Formula & Symmetry & Method & Total magnetic moment per atom [μB/atom] \\
\hline
BaIr2Ga2 & Fddd & r²SCAN & 0.0 \\